Calculated properties

Se5Te (space group C2, no. 5) was studied in r²SCAN+rVV10 shifted to the HSE06 gap, where its calculated absorption threshold measured from the band-gap energy equals 0.12 eV, its direct absorption edge (α = 10 μm⁻¹) equals 1.93 eV, its direct absorption coefficient at 589 nm equals 27 per μm and its maximum theoretical PV efficiency for a 0.5-micrometer-thick absorber (direct absorption only) equals 28.2 %.

C5H5ClN2 (space group P2_1/c, no. 14) was studied in r²SCAN with spin–orbit coupling, where its spin splitting ΔEVB equals 0.00 meV, its k-linear spin-splitting coefficient of the valence band equals 0.00 eV Å, its spin splitting of the conduction band equals 0.00 meV and its spin-splitting parameter α of the conduction band equals 0.00 eV Å.

Within r²SCAN+U, Co2O5P (space group C2/c, no. 15) is found to have a B/G ratio of 3.08, a longitudinal elastic wave velocity (vl) of 7.26 km/s, a transverse speed of sound of 3.45 km/s, a mean sound velocity vm of 3.89 km/s, a Debye temperature TD of 524 K and a theoretical minimum κL of 1.6 W/(m·K).

GeMn5Ru6 (space group Cmmm, no. 65) was studied in r2SCAN, where its partial DOS of Mn 3d states at EF per eV and Mn atom equals 0.28, its partial DOS of Ru 4d states at EF per eV and Ru atom equals 0.57, its partial DOS of Ge 4s states at EF per eV and Ge atom equals 0.018 and its partial DOS of Ge 4p states at EF per eV and Ge atom equals 0.13.

KNa2O9P3 (space group P-1, no. 2) was studied in r2SCAN, where its [110] hole mass equals 1.6 m0.

Within r²SCAN+rVV10, As4Ba2LaPa (space group P2/m, no. 10) is found to have an average Bader volume of Ba of 28.6 Å³, an average Bader volume of La of 23.0 Å³, an average Bader volume of Pa of 22.4 Å³ and an average Bader volume of As of 36.7 Å³.

GdO2 (space group C2/m, no. 12) was studied in r²SCAN shifted to the HSE06 gap, where its direct absorption edge (α = 1 μm⁻¹) equals 5.74 eV, its calculated absorption threshold measured from the band-gap energy equals 0.24 eV, its direct absorption edge (α = 10 μm⁻¹) equals 5.86 eV, its direct absorption coefficient at 589 nm equals 0.00 per μm and its maximum theoretical PV efficiency for a 0.5-micrometer-thick absorber (direct absorption only) equals 0.0 %.

Cr2Ga4O9 (space group P-3c1, no. 165) was studied in r²SCAN+U, where its electron effective mass m* equals 6.40 m0.

Within r²SCAN+rVV10, MgBi2 (space group P4/nmm) is found to have a Fermi-level density of states of 0.28 per eV per atom.

Br2ClSrTl (space group Cmcm, no. 63) was studied in HSE06, where its calculated minimum vertical gap between the valence and conduction bands equals 4.90 eV, its calculated E_gap with SO coupling equals 4.34 eV and its calculated SOC-corrected minimum direct gap equals 4.68 eV.

C10H8CoN2O6V2 (space group P-1) was studied in r²SCAN+rVV10, where its magnetic moment per atom equals 0.00 μB/atom.

Ti2NiP5 (space group Pnma) was studied in r2SCAN, where its atomic volume equals 14.3 Å³ per atom.